Simulation summary

With r2SCAN with half a core hole, we obtain for an O atom (neighbours Ga at 1.85 Å (which has 4 O), Ga at 1.87 Å (4 O), In at 2.19 Å (6 O)) in a-InGaO (In:Ga = 1:5) (defect-free, quenched sample 5, 1 eV broadening, energy scale calibrated to ZnO's measured peak) (remark: not checked against measurements; a learned potential made the glass) a X-ray absorption cross-section σ at O K-edge peak 1 of 4 of 1.01 Mb, an O K-edge absorption cross section at the 2nd of 4 peaks of 1.19 Mb, an O K-edge XAS peak height (absolute cross section, 3rd of 4 peaks) of 1.16 Mb and a photoabsorption cross-section σ at O K-edge peak 4 of 4 of 0.37 Mb.
Calculations on an O atom (neighbours In at 2.09 Å (which has 6 O), In at 2.10 Å (5 O), In at 2.11 Å (6 O)) in amorphous 4:1:1 indium-gallium-zinc oxide (defect-free, quenched sample 5, 1 eV broadening, energy scale calibrated to ZnO's measured peak) with LAK with a full core hole on r2SCAN geometries (remark: not checked against measurements; a learned potential made the glass) yield a X-ray absorption cross-section σ at O K-edge peak 1 of 2 of 1.08 Mb and an O K-edge absorption cross section at the 2nd of 2 peaks of 0.74 Mb.
With LAK with a full core hole on r2SCAN geometries, we obtain for an O atom (neighbours Ga at 1.93 Å (which has 5 O), Ga at 2.04 Å (5 O), In at 2.28 Å (6 O), In at 2.32 Å (6 O)) in a-InGaO (In:Ga = 1:2) (defect-free, quenched sample 4, 1 eV broadening, energy scale calibrated to ZnO's measured peak) (remark: not checked against measurements; a learned potential made the glass) a X-ray absorption cross-section σ at O K-edge peak 1 of 3 of 1.28 Mb, an O K-edge absorption cross section at the 2nd of 3 peaks of 0.81 Mb and an O K-edge XAS peak height (absolute cross section, 3rd of 3 peaks) of 0.39 Mb.
Calculations on an O atom (neighbours Zn at 1.97 Å (which has 4 O), In at 2.10 Å (6 O), In at 2.14 Å (5 O), In at 2.40 Å (6 O)) in amorphous In-Zn oxide (In:Zn = 1:2) (defect-free, quenched sample 1, 1 eV broadening, energy scale calibrated to ZnO's measured peak) with r2SCAN with a full core hole (remark: not checked against measurements; a learned potential made the glass) yield a X-ray absorption cross-section σ at O K-edge peak 1 of 3 of 0.97 Mb, an O K-edge absorption cross section at the 2nd of 3 peaks of 0.87 Mb and an O K-edge XAS peak height (absolute cross section, 3rd of 3 peaks) of 0.41 Mb.